DFT results

We ran r2SCAN+rVV10 with HSE06 band edges on the V$_{Mg}$ defect in Hg1 Mg2 Se4 Zn1 in I$\bar{4}$2m (defect formation energy minimized over growth conditions) and found that its formation energy with Fermi level at valence band top (charge +4) is 1.20 eV, its formation energy with Fermi level at valence band top (charge +3) is 1.02 eV, its formation energy with Fermi level at valence band top (charge +2) is 0.99 eV, its formation energy with Fermi level at valence band top (charge +1) is 1.99 eV, its formation energy with Fermi level at valence band top (charge 0) is 2.10 eV and its formation energy with Fermi level at valence band top (charge -1) is 2.77 eV.
We ran r2SCAN with HSE06 band edges on the Mg$_{i}$ defect in Mg6 O8 Zr1 in Fm$\bar{3}$m (defect formation energy minimized over growth conditions) (remark: further charges may be stable; The perfect crystal gains by a distortion that a defect or a carrier set off in another calculation, so it is probably unstable at 0 K, and these numbers are for the undistorted form) and found that its formation energy with Fermi level at valence band top (charge +2) is -9.95 eV and its formation energy with Fermi level at valence band top (charge +1) is -5.20 eV.
We ran r2SCAN+rVV10 with HSE06 band edges on interstitial H in W7MoSe16 in P-6m2 (in the growth that favours it most) and found that its formation energy with Fermi level at valence band top (charge +1) is 0.96 eV, its formation energy with Fermi level at valence band top (charge 0) is 2.08 eV and its formation energy with Fermi level at valence band top (charge -1) is 3.45 eV.
When Zn vacancy in HgZn3Se4 in Pmn21 (site 2a at 0 0.83 0.49, in the growth that favours it most) is calculated with r2SCAN+rVV10 with HSE06 band edges, the formation energy with Fermi level at valence band top (charge -2) is 2.73 eV.
We ran r2SCAN+rVV10 with HSE06 band edges on the F$_{Se}$ defect in ordered GeSe$_{0.875}$S$_{0.125}$ in P$\bar{1}$ (2i site, fractional coordinates 0.03, 0.52, 0.15, growth regime where this defect forms most readily) and found that its formation energy with Fermi level at valence band top (charge +1) is 0.67 eV, its formation energy with Fermi level at valence band top (charge 0) is 1.64 eV and its formation energy with Fermi level at valence band top (charge -1) is 2.27 eV.
When the Ni$_{Be}$ defect in As1 Be1 P1 Si1 in Cc (defect formation energy minimized over growth conditions) is calculated with r2SCAN with HSE06 band edges, the formation energy with Fermi level at valence band top (charge +2) is 1.23 eV, the formation energy with Fermi level at valence band top (charge +1) is 0.82 eV, the formation energy with Fermi level at valence band top (charge 0) is 1.05 eV, the formation energy with Fermi level at valence band top (charge -1) is 2.16 eV and the formation energy with Fermi level at valence band top (charge -2) is 4.02 eV.
We ran r2SCAN with HSE06 band edges on the V$_{Ga}$ defect in Al1 Ga1 Se6 Zn3 in R3 (defect formation energy minimized over growth conditions) and found that its formation energy with Fermi level at valence band top (charge +1) is 2.13 eV, its formation energy with Fermi level at valence band top (charge -2) is 4.29 eV and its formation energy with Fermi level at valence band top (charge -3) is 6.01 eV.
We ran r2SCAN with HSE06 band edges on the Li$_{i}$ defect in O3 Se1 Sr1 in P2$_1$/m (defect formation energy minimized over growth conditions) (remark: further charges may be stable) and found that its formation energy with Fermi level at valence band top (charge +1) is -1.86 eV and its formation energy with Fermi level at valence band top (charge 0) is 2.09 eV.